First-principles data

crystal; space group; experimental value; method; remark; result
SrTa2O6(02-21); R32; -; DFT (r2SCAN); -; surface energy σ 1.04 J/m2
Sr7Ta2O12(01-12); R32; -; DFT (r2SCAN); on (01−12), C next to Sr, H to O; final-state energy for CH4 dissociation onto adjacent sites (r2SCAN) 0.00 eV
Ti5Si4; P41212; -; DFT (r2SCAN); -; mean energy for a set of vacant lattice sites 2.32 eV
NaLa10Ru6Rh4Si8O; Amm2; -; DFT (r2SCAN); -; net magnetization 0.02 μ_B/atom
MgSiAs2; Pmc21; -; DFT (r2SCAN); -; net magnetization 0.00 μ_B/atom
MnAs2O6; P63/mcm; -; r²SCAN+U; -; compression modulus 153 GPa
Mg3Zn12AlOF31; P1; -; r²SCAN+rVV10; -; formation enthalpy -2.90 eV per atom
corundum-type Ti2O3; R-3c; band gap = 0.1 eV; hybrid DFT (HSE06); -; calculated VBM–CBM gap 0.41 eV